Calculated properties

WMoTe4, free-standing 2D crystal by HSE06 -> ionization energy 5.1 eV
In2GaAlSe6, sheet, +1.5% biaxial strain in its plane by revPBE+D3(BJ) -> ionization energy 5.5 eV
cadmium iodide (CdI2), free-standing 2D crystal, both in-plane lattice constants changed by +2.25% by HSE06 -> ionization energy 7.1 eV
scandium(III) telluride (Sc2Te3), free-standing 2D crystal, +2% uniaxial strain along the shortest lattice vector, other dimensions fixed by HSE06 -> ionization energy 5.8 eV
In2TeSe, free-standing 2D crystal, both in-plane lattice constants changed by +3% by SCAN (remark: doubtful) -> ionization energy 6.0 eV
ScSbSeTe2, free-standing 2D crystal, +1% uniaxial strain along the shortest lattice vector, other dimensions fixed by PBE (remark: doubtful: the k-points may have missed a band edge, or a crossing of bands) -> ionization energy 5.8 eV
W2MoS6, free-standing 2D crystal, both in-plane lattice constants changed by +0.5% by PBEsol -> ionization energy 5.8 eV
Sb2SeTe2, free-standing 2D crystal, uniaxially strained by -1% along a shortest lattice vector by PBE+D3(BJ)+SOC (remark: doubtful) -> ionization energy 5.3 eV
germanium selenide (GeSe), free-standing 2D crystal by PBEsol -> ionization energy 4.3 eV
HfSSe, free-standing 2D crystal by HSE06 (remark: doubtful) -> ionization energy 6.2 eV
InGaSSe, free-standing 2D crystal by PBE (remark: doubtful) -> ionization energy 6.0 eV
HfSTe, free-standing 2D crystal, both in-plane lattice constants changed by +2.4% by PBEsol -> ionization energy 4.7 eV
Bi2O2ClBr, free-standing 2D crystal by PBEsol+D3 -> ionization energy 7.2 eV
mercurous tungstate (Hg2WO4), free-standing 2D crystal by PBE -> ionization energy 6.3 eV
CdBi2SnS6, sheet by PBE (remark: doubtful) -> ionization energy 6.3 eV
calcium hydride iodide (CaHI), free-standing 2D crystal by PBE -> ionization energy 6.8 eV